Simulation summary

- bismuth scandium sulfide (BiScS₃) (R3c): DFT (r2SCAN) (remark: without LO-TO splitting) highest optical phonon frequency at Γ 341 cm^-1
- strontium lanthanum gold selenide (SrLaAuSe₃) (Cmcm): r²SCAN+rVV10 (remark: without LO-TO splitting) highest optical phonon frequency at Γ 179 cm^-1
- copper silicide (Cu₇Si) (Fm3̄m): DFT (r2SCAN) (remark: without LO-TO splitting) highest optical phonon frequency at Γ 287 cm^-1
- SrCaSi (Pnma): DFT (r2SCAN) (remark: without LO-TO splitting) highest optical phonon frequency at Γ 245 cm^-1
- layered LiRhO₂: DFT (r2SCAN) (remark: without LO-TO splitting) highest optical phonon frequency at Γ 523 cm^-1
- scandium vanadium oxide (ScV₂O₆) (Cm): r²SCAN+U (remark: without LO-TO splitting) highest optical phonon frequency at Γ 976 cm^-1
- calcium iridium oxide (CaIrO₄) (P2₁): DFT (r2SCAN) (remark: without LO-TO splitting) highest optical phonon frequency at Γ 755 cm^-1
- cobalt iron oxide (Co₃FeO₈) (Cc): r²SCAN+U (remark: without LO-TO splitting) highest optical phonon frequency at Γ 683 cm^-1
- CaSe2 (I4/mcm): DFT (r2SCAN) (remark: without LO-TO splitting) highest optical phonon frequency at Γ 269 cm^-1
- ZrTi₂Ga₄ intermetallic (I4/mmm): DFT (r2SCAN) (remark: without LO-TO splitting) highest optical phonon frequency at Γ 329 cm^-1
- BaAg₂SiSe₄ (I222): r²SCAN+rVV10 (remark: without LO-TO splitting) highest optical phonon frequency at Γ 415 cm^-1
- CrRhGeO₆ (P4₂nm): r²SCAN+U (remark: without LO-TO splitting) highest optical phonon frequency at Γ 777 cm^-1
- CrV(PO₄)₂F₂ (P1̄): r²SCAN+U (remark: without LO-TO splitting) highest optical phonon frequency at Γ 1144 cm^-1
- SrCuInSe3 (P21/m): r²SCAN+rVV10 (remark: without LO-TO splitting) highest optical phonon frequency at Γ 204 cm^-1
- Na₃NpO₄(OH)₂·2H₂O (P2₁/c): DFT (r2SCAN) (remark: without LO-TO splitting) highest optical phonon frequency at Γ 3491 cm^-1
- strontium hafnium ruthenium oxide (Sr₂HfRuO₆) (I4/m): PBEsol+U (remark: without LO-TO splitting) highest optical phonon frequency at Γ 812 cm^-1
- strontium scandium molybdenum oxide (Sr₂ScMoO₆) (C2/m): r²SCAN+U (remark: has imaginary modes; without LO-TO splitting) highest optical phonon frequency at Γ 818 cm^-1
- Tl2FeF5 (P4/mmm): r²SCAN+U (remark: has imaginary modes; without LO-TO splitting) highest optical phonon frequency at Γ 491 cm^-1
- silver cobalt fluoride (AgCoF₅) (C2/c): r²SCAN+U (remark: without LO-TO splitting) highest optical phonon frequency at Γ 575 cm^-1
- potassium gold antimonide (K₂AuSb) (Cmcm): r²SCAN+rVV10 (remark: without LO-TO splitting) highest optical phonon frequency at Γ 183 cm^-1
- Ba₂PN₃ (P1̄): DFT (r2SCAN) (remark: without LO-TO splitting) highest optical phonon frequency at Γ 922 cm^-1
- Ga2(SO4)(TeO3)(OH)2 (P21/m): r²SCAN+rVV10 (remark: has imaginary modes; without LO-TO splitting) highest optical phonon frequency at Γ 3689 cm^-1
- K₄SrSi₃O₉ (Ama2): DFT (r2SCAN) (remark: has imaginary modes; without LO-TO splitting) highest optical phonon frequency at Γ 1070 cm^-1
- Y2Cu2O5 (Pna21): DFT (r2SCAN) (remark: without LO-TO splitting) highest optical phonon frequency at Γ 628 cm^-1